Computed values

When In₂Sc₂Zr in No. 139 is calculated with r2SCAN+SOC, the density of electronic states g(E) within roughly 0.2 eV on either side of the Fermi level is 1.018 states/eV per atom.

We ran LDA on Ca3Zn2Ga in P4/mmm (+1% biaxial strain in the (100) plane) and found that its density of electronic states g(E) within roughly 0.2 eV on either side of the Fermi level is 0.555 states/eV per atom.

We ran LAK on HfOs₄Pt in No. 216 and found that its density of electronic states g(E) within roughly 0.2 eV on either side of the Fermi level is 1.433 states/eV per atom.

When Si₄C₃Ge in No. 215 (+3% biaxial strain in the (001) plane) is calculated with PBEsol+D3(BJ) (remark: doubtful: the k-mesh, or the interpolation on it, may be too coarse), the density of electronic states g(E) within roughly 0.2 eV on either side of the Fermi level is 0.140 states/eV per atom.